r2SCAN+D3(BJ) run on zirconium niobium carbide Zr4NbC5 (No. 166), neutral point defect V_C (site 2 of 3), 30-site supercell finished: mean density of states in a window of roughly ±0.4 eV centred on E_F = 0.233 states/eV per atom
mTASK run on CaIrGaAl (R3m), neutral Ga vacancy, 52-atom cell finished: mean density of states in a window of roughly ±0.4 eV centred on E_F = 0.342 states/eV per atom
r2SCAN+rVV10 run on D019 MoIr3, point defect Au_Ir, 1 of 18 replaced finished: mean density of states in a window of roughly ±0.4 eV centred on E_F = 0.651 states/eV per atom
DFT (PBEsol) run on Hf6CoIn2 (P-62m) finished: mean density of states in a window of roughly ±0.4 eV centred on E_F = 1.014 states/eV per atom
AM05 run on CsCl-type CoSi, point defect Ti_Co, doped with 25% titanium finished: mean density of states in a window of roughly ±0.4 eV centred on E_F = 0.743 states/eV per atom, spin polarization near E_F = -10.61 %, total magnetization of the cell = 0.834 μB, largest on-site spin moment = 0.298 μB
DFT (LDA) run on molybdenum vanadium selenide MoV3Se8 (No. 6) finished: mean density of states in a window of roughly ±0.4 eV centred on E_F = 0.615 states/eV per atom, spin polarization near E_F = -4.02 %, largest on-site spin moment = 0.696 μB
DFT (r2SCAN) run on vanadium gallium carbide V2GaC (No. 194), point defect Mn_Ga, 1 of 8 replaced finished: mean density of states in a window of roughly ±0.4 eV centred on E_F = 0.560 states/eV per atom, spin polarization near E_F = -3.76 %, total magnetization of the cell = 2.403 μB, largest on-site spin moment = 3.822 μB
DFT (PBEsol) run on SrNiSiN (No. 129), point defect O_N, 1 of 8 replaced finished: mean density of states in a window of roughly ±0.4 eV centred on E_F = 0.357 states/eV per atom
LAK run on tetragonal SrNbO3, neutral point defect V_Sr, 40-site supercell finished: mean density of states in a window of roughly ±0.4 eV centred on E_F = 0.245 states/eV per atom
HSEsol run on Co-Ni-Cu compound Co3Ni4Cu (No. 10), neutral point defect Ni_Co (site 1 of 2), 32-site supercell finished: mean density of states in a window of roughly ±0.4 eV centred on E_F = 0.271 states/eV per atom, spin polarization near E_F = -25.23 %, total magnetization of the cell = 34.5 μB, largest on-site spin moment = 2.192 μB
DFT (r2SCAN) run on Nb2CP (P63/mmc), neutral C vacancy, 32-atom cell finished: mean density of states in a window of roughly ±0.4 eV centred on E_F = 0.309 states/eV per atom
HISS run on TiVInC (P-3m1) finished: mean density of states in a window of roughly ±0.4 eV centred on E_F = 0.369 states/eV per atom
hybrid DFT (HSE06) run on In2AlN2As (Imm2), Ge substituting for In, 1 in 10 finished: mean density of states in a window of roughly ±0.4 eV centred on E_F = 0.097 states/eV per atom
DFT (LDA) run on palladium gold bismuth antimonide Pd3AuBi2Sb6 (No. 148) finished: mean density of states in a window of roughly ±0.4 eV centred on E_F = 0.408 states/eV per atom
DFT (r2SCAN) run on scandium zirconium phosphide ScZr2P (No. 63), point defect Sb_P, 1 of 6 replaced finished: mean density of states in a window of roughly ±0.4 eV centred on E_F = 0.821 states/eV per atom
HISS run on Mg2Ir5B2Ge (No. 127), point defect Sb_Ge, 1 of 4 replaced finished: mean density of states in a window of roughly ±0.4 eV centred on E_F = 0.098 states/eV per atom
DFT (PBEsol) run on Co2FeAl (Fm-3m), Ir substituting for Co, 1 in 16 finished: mean density of states in a window of roughly ±0.4 eV centred on E_F = 0.475 states/eV per atom, spin polarization near E_F = -11.33 %, total magnetization of the cell = 39.46 μB, largest on-site spin moment = 2.765 μB
DFT (r2SCAN) run on Fe-Ir-Ni compound Fe2Ir9Ni (No. 123), point defect Pd_Ni, 1 of 4 replaced finished: mean density of states in a window of roughly ±0.4 eV centred on E_F = 1.031 states/eV per atom, spin polarization near E_F = 11.39 %, largest on-site spin moment = 3.291 μB
r2SCAN+rVV10 run on Mg-Au-Ga compound Mg5Au6Ga (No. 12) (remark: doubtful) finished: mean density of states in a window of roughly ±0.4 eV centred on E_F = 0.312 states/eV per atom
r2SCAN+SOC run on Rh-Pt compound RhPt8 (No. 139), point defect Ag_Pt (next to 11 Pt and 1 Rh), 1 of 24 replaced (remark: doubtful: the average over energy may be far from the value at the Fermi level itself, and can even change the other way) finished: mean density of states in a window of roughly ±0.4 eV centred on E_F = 1.379 states/eV per atom
MS1 run on L12 TaRh3 (No. 221) finished: mean density of states in a window of roughly ±0.4 eV centred on E_F = 0.459 states/eV per atom
DFT (LDA) run on MnPtCu2 (I4/mmm) finished: mean density of states in a window of roughly ±0.4 eV centred on E_F = 0.462 states/eV per atom, spin polarization near E_F = -12.93 %, largest on-site spin moment = 3.525 μB
r2SCAN+D3(BJ) run on La3Pd3Ag3Al5Ga (No. 3), large pair separation finished: mean density of states in a window of roughly ±0.4 eV centred on E_F = 0.604 states/eV per atom
hybrid DFT (HSE06) run on titanium lead oxide Ti17PbO18 (No. 160) finished: mean density of states in a window of roughly ±0.4 eV centred on E_F = 0.138 states/eV per atom
rMS-RPBEl run on RhIn5 (Pmma), Sn substituting for In (site 1 of 4), 1 in 20 finished: mean density of states in a window of roughly ±0.4 eV centred on E_F = 0.341 states/eV per atom
DFT (PBEsol) run on ordered Ti5Ge1.5Si1.5 (No. 38), neutral point defect Ge_Ti (next to 3 Ge, 3 Si and 2 Ti), 32-site supercell finished: mean density of states in a window of roughly ±0.4 eV centred on E_F = 0.739 states/eV per atom
rev-vdW-DF2 run on uranium iron germanide UFe6Ge6 (No. 191) finished: mean density of states in a window of roughly ±0.4 eV centred on E_F = 1.266 states/eV per atom, spin polarization near E_F = -13.44 %, largest on-site spin moment = 1.352 μB
DFT (PBEsol) run on Pd-Au-In compound PdAu2In (No. 119), point defect Zn_In, 1 of 8 replaced finished: mean density of states in a window of roughly ±0.4 eV centred on E_F = 0.339 states/eV per atom
hybrid DFT (HSE06) run on ordered Sr0.25Ca0.75Au (No. 123), neutral point defect Ca_Au, 32-site supercell finished: mean density of states in a window of roughly ±0.4 eV centred on E_F = 0.556 states/eV per atom
PBEsol+SOC run on Pd7Cu (Fm-3m) finished: mean density of states in a window of roughly ±0.4 eV centred on E_F = 1.367 states/eV per atom
r2SCAN+SOC run on Ca-Y-In compound CaY2In9 (No. 123), point defect Mg_In (site 1 of 4), 1 of 18 replaced finished: mean density of states in a window of roughly ±0.4 eV centred on E_F = 0.401 states/eV per atom
rVV10 run on cubic perovskite BaNbO3, point defect Re_Nb, 1 of 8 replaced (remark: doubtful) finished: mean density of states in a window of roughly ±0.4 eV centred on E_F = 0.260 states/eV per atom